{"compound": "bare Co(0001) surface", "system": "B atom (in B2H5; bonded to 4 H and B) of the adsorbed product of the step B2H6 → H* + B2H5* (B2H6 dissociates at its B-H bond), surface concentration Γ = 1.19 nm⁻²", "method": "PBEsol ΔSCF on r²SCAN+rVV10 geometries", "remark": "not checked against measurements; the product may have lower forms", "B 1s CLS (reference: B bonded to 4 H and B in B2H6 gas, adsorbate-free surface WF added) [eV]": -3.19}
{"compound": "wurtzite GaN", "space_group": "P63mc", "system": "B on Ga's site next to In on Ga's site, charge 0, atom: B with 4 N at 1.62 to 1.69 Å, part of the defect", "method": "HSE06 ΔSCF on r²SCAN geometries", "remark": "such values missed their lab check, which had only other elements", "B 1s core-level shift with respect to B_Ga in the 0 charge state [eV]": -0.05}